Computed values

Measurements on TaN (P-6m2) find a = 2.925, c = 2.876 Å (δ, WC type, N-deficient, TaN0.80-TaN0.90). Measurements on TaN (ε, hexagonal B35) find a density of 14.3 g/cm³.
Task: estimate the r2SCAN meta-GGA result for theta-TaN in P$\bar{6}$m2.
Answer: lattice parameter a 2.936 Å, lattice constant c 2.885 Å, ρ 15.03 g/cm³, mean nearest-neighbor separation 2.226 Å and mean bond length at the N site for 6-fold coordination 2.226 Å

Task: estimate the DFT (PBEsol) result for Zr2HfTiO8 in Immm.
Answer: ρ 6.171 g/cm³, mean nearest-neighbor separation 2.012 Å, lattice parameter a 6.319 Å, unit cell dimension b 6.752 Å, lattice constant c 6.771 Å and mean bond length at the Ti site for 6-fold coordination 1.985 Å

Task: estimate the r2SCAN meta-GGA result for a neutral Se-on-Te antisite in a sheet of WSeTe (36-atom cell) (remark: doubtful).
Answer: E$_{vac}$ − E$_{CBM}$ 3.46 eV

Q: What does DFT (PBEsol) give for a (10$\bar{1}$0)-oriented surface of hcp Zn in P6$_{3}$/mmc (film thickness 6.9 Å)?
A: The DOS within ~0.4 eV of E$_{F}$ is 0.290 states/eV per atom.

Q: What does r2SCAN meta-GGA give for a neutral Cu interstitial (Cu$_{i}$) in GaBP$_{2}$ in R3m (+1% equibiaxial strain in (0001) ∥ cubic {111}, supercell size: 28 atoms, pure elemental reservoirs) (remark: doubtful: it includes the strain energy of another functional's geometry)?
A: The defect formation energy is 2.18 eV.

Task: estimate the PBE0@PBE result for a (100)-oriented surface of AlNO$_{4}$ in P2$_{1}$ (film thickness 11.6 Å).
Answer: calculated E$_{g}$^dir 4.687 eV

Task: estimate the DFT (PBE) result for LiAg$_{2}$Br$_{3}$ in Cmmm (remark: doubtful: it includes the strain energy of another functional's geometry).
Answer: heat of formation -0.77 eV atom⁻¹

Q: What does DFT (PBEsol) give for a (100)-oriented surface of NaBiSSe in Pmn2$_{1}$ (film thickness 4.2 Å)?
A: The calculated E$_{g}$ is 1.31 eV.

Experiment gives Co (fcc, Fm-3m) a work function of 5 eV.
Task: estimate the DFT (PBEsol) result for a (111)-oriented surface of β-Co (film thickness 12.0 Å).
Answer: work function φ 5.20 eV

Q: What does HSE06 hybrid DFT give for Ca$_{4}$GeN$_{4}$ in P2$_{1}$/c?
A: The calculated maximum gap around the Fermi energy is 2.500 eV and the calculated HOMO-LUMO energy gap ΔE$_{HL}$ is 2.500 eV.

Q: What does Stillinger-Weber (force field) give for ordered Cd$_{0.5}$Zn$_{0.5}$Te in R3m?
A: The V/N is 31.0 Å3/atom.

Task: estimate the DFT (PBEsol) result for Sc2InN3 in C2/m.
Answer: lattice parameter a 10.56 Å, unit cell dimension b 3.221 Å, lattice constant c 9.077 Å and angle between the a and c axes of the conventional cell 115.0 deg

Q: What does rVV10 give for CoCrS$_{2}$Br$_{2}$ in Pmm2?
A: The heat of formation is -0.73 eV atom⁻¹.

Q: What does rVV10 give for a two-dimensional structure of CuCrBr$_{4}$ in P2/m (number of layers: 1)?
A: The DOS within ~0.2 eV of E$_{F}$ is 0.582 states/eV per atom, the DOS spin polarization near E$_{F}$ is 89.57 % and the max. atomic spin moment m$_{s}$ is 2.869 μB.

Q: What does SevenNet-l3i5+D3(BJ) (machine-learned potential) give for In-site Sn (Sn$_{In}$) in InS in P6$_{3}$/mmc (on 1 of 16 sublattice sites)?
A: The substitution energy E$_{sub}$ is 0.22 eV.

Q: What does r2SCAN meta-GGA give for Sr$_{3}$SnHf$_{2}$O$_{9}$ in Cmmm?
A: The electron effective mass is 0.46 m_e.

Task: estimate the PET-OMat-S (machine-learned potential) result for the (100) surface of TiNb2Al9 in C2/m (13.6 Å film).
Answer: surface formation energy 1.57 J/m2

Q: What does PET-OMat-S (machine-learned potential) give for In-site Hg (Hg$_{In}$) in a sheet of InTe (on 1 of 18 sublattice sites)?
A: The substitution energy E$_{sub}$ is 0.68 eV.

Task: estimate the MACE-MPA-0 (machine-learned potential) result for a neutral missing Ge atom (V$_{Ge}$) (site 6 of 6) in SnGe$_{6}$C in P3m1 (32 atoms per supercell, pure elements as reference).
Answer: defect formation energy 1.42 eV

Q: What does DFT (PBEsol) give for neutral antisite I on the Pt sublattice (I$_{Pt}$) in vacancy-ordered double perovskite Rb$_{2}$PtI$_{6}$ (36 atoms per supercell, pure elements as reference) (remark: doubtful)?
A: The defect formation energy is 1.73 eV.

Task: estimate the revPBE result for the (11-20) surface of Pb2SSe in R-3m (4.2 Å film).
Answer: E$_{vac}$ − E$_{VBM}$ 4.66 eV

Task: estimate the DFT (PBE) result for Hf-site Sc (Sc$_{Hf}$) in ordered Hf$_{0.5}$Zr$_{0.5}$O$_{2}$ in I$\bar{4}$m2 (on 1 of 5 sublattice sites) (remark: doubtful).
Answer: total magnetic moment per cell 0.000 μB and max. atomic spin moment m$_{s}$ 0.000 μB

Q: What does MACE-MPA-0 (machine-learned potential) give for a neutral missing N atom (V$_{N}$) (site 3 of 4) in W$_{5}$MoN$_{6}$ in Pmm2 (24 atoms per supercell, pure elements as reference)?
A: The defect formation energy is 1.33 eV.

Task: estimate the vdW-DF-cx result for a (010)-oriented surface of ordered W$_{0.75}$Mo$_{0.25}$Si$_{2}$ in Immm (film thickness 11.8 Å).
Answer: DOS within ~0.2 eV of E$_{F}$ 0.439 states/eV per atom